Calculated properties

At the r2SCAN level, a substrate-free layer, 0.68 nm thick, parallel to the (110) plane of tetragonal WSi2 (tungsten disilicide) (space group I4/mmm, #139) (3 layers of atoms, upper face decorated with ordered chlorine adatoms (5.6 nm⁻²), J ∥ [1-10], T = 300 K) (remark: not checked against measurements; magnetic here, unlike the bulk, perhaps spuriously) shows a conductance per unit width in the ballistic limit (Fermi energy shifted by -0.2 eV) of 3.85 G₀/nm, a conductance per unit width in the ballistic limit (Fermi energy shifted by -0.1 eV) of 4.19 G₀/nm, a conductance per unit width in the ballistic limit (Fermi energy shifted by +0.1 eV) of 5.15 G₀/nm and a conductance per unit width in the ballistic limit (Fermi energy shifted by +0.2 eV) of 4.44 G₀/nm.